{"formula": "NdN", "sg": "P63mc", "measured": "NdN (NaCl type, Fm-3m): formation enthalpy = -73 kcal/mol, or -1.58 eV/atom", "xc": "PBE", "E_form [eV per atom]": -1.3}
{"formula": "Ba2NiFeO6", "sg": "R-3m", "xc": "PBE+U", "remark": "the magnetic order is undecided", "maximum local magnetic moment [Bohr magnetons]": 2.56, "μ_0M_s [T]": 0.35, "energy change from FM to the most stable non-FM ordering [meV per magnetic atom]": 0.0}
{"formula": "V2MnO7", "sg": "C2/m", "xc": "r²SCAN+U", "average volume per atom [Å^3/atom]": 19}
{"formula": "chloryl fluoride", "sg": "Cc", "xc": "r²SCAN+rVV10", "magnetization M [μB/atom]": 0.0}
{"formula": "Mn9Al2Si8O32H8", "sg": "P-1", "xc": "r²SCAN+U+rVV10", "E_form [eV per atom]": -2.4}
{"formula": "HfMoSn4", "sg": "I4/mcm", "xc": "r²SCAN", "average volume per atom [Å^3/atom]": 23}
{"formula": "lithium osmate", "sg": "R32", "xc": "r²SCAN", "crystallographic density D_x [g/cm^3]": 7.69, "energy relative to competing phases [meV per atom]": 46, "cohesion energy [eV per atom]": 5.12}
{"formula": "bismuth copper oxysulfide", "sg": "P4/nmm", "xc": "PBE", "magnetization M [μB/atom]": 0.0}
{"formula": "Al3CuNi", "sg": "P3m1", "xc": "PBEsol", "crystallographic density D_x [g/cm^3]": 4.84, "electronic density of states at the Fermi level N(E_F) [per eV per atom]": 0.20}
{"formula": "K2HfO3", "sg": "P63/mcm", "xc": "r²SCAN", "average volume per atom [Å^3/atom]": 15}
{"formula": "Ba4KSb3O", "sg": "I4/mcm", "xc": "PBE", "crystallographic density D_x [g/cm^3]": 4.82, "energy relative to competing phases [meV per atom]": -53, "cohesion energy [eV per atom]": 3.53}
{"formula": "Zn4PdLaGe2", "sg": "P4/mmm", "xc": "r²SCAN", "bulk modulus K [GPa]": 88}